Computed values

compound; symmetry; case; functional; remark; result
C; No. 227; substitutional Be impurity, defect charge -2, carrier-phonon scattering not included; HSE06 (partly with r2SCAN force constants) + T-matrix and Boltzmann transport; "the same calculation in r2SCAN missed its lab check on dopants that give free carriers; from a small supercell, whose images affect the defect strongly"; "defect concentration for a 10% reduction in lattice thermal conductivity at room temperature 8.9e+18 cm^-3; defect concentration for a 50% reduction in lattice thermal conductivity at room temperature 1.6e+20 cm^-3"
amorphous In-Ga-Zn oxide (In:Ga:Zn = 10:1:1); -; O atom (bonded to 1 In and 2 Ga at 1.84 to 2.15 Å), defect-free, quenched sample 4; DFT (r2SCAN); "such values missed their lab check; a learned potential made the glass"; "nuclear quadrupole coupling constant C_Q of ¹⁷O 5.23 MHz; electric-field-gradient (EFG) asymmetry η 0.47"
amorphous Ta2O5 with 4.7 OH/nm²; -; "reaction O-H* + HfCl4 → O-HfCl3* + HCl at a full inhibitor layer of acetylacetone (enol) (bound by Hacac + OH* → C5H7O2* + H2O; 3.1 per nm²), 1.27 nm² slab cell, gas phase at 10 Pa"; transition-state theory on HSE06-D3(BJ)//r2SCAN+rVV10; "not checked against measurements; one patch of a glass that a learned potential made; the slab has a lower form; with estimated vibrations"; "activation energy for reaction out of the adsorbed state from the Arrhenius equation at 250 °C 0.72 eV; log10 of the rate constant from the adsorbed state in s⁻¹ at 250 °C 6.1; log10(k_rev/s⁻¹) at 250 °C 4.9; Arrhenius desorption energy E_des of the gaseous product, T = 250 °C 0.38 eV; log10 of the desorption rate constant of the gaseous product in s⁻¹ at 250 °C 11.8; log10 of the reactive sticking coefficient at 250 °C 0.0"
free-standing (112) slab of tetragonal (P42/nmc) HfO2 with 8 cation layers; -; clean surfaces, biaxial strain ε = -1.5%, indices of the 3.6 × 3.6 × 5.2 Å bulk cell; r2SCAN+rVV10; "not checked against measurements; it may have no barrier to the lower form; only metastable"; "tensile (+) or compressive (−) surface stress along the cell's 4.97 Å axis -2.16 N/m; in-plane surface stress normal to the 4.97 Å lattice vector (positive = tensile) 8.64 N/m; absolute value of the shear surface stress τ_xy with x parallel to the 4.97 Å lattice vector 0.20 N/m"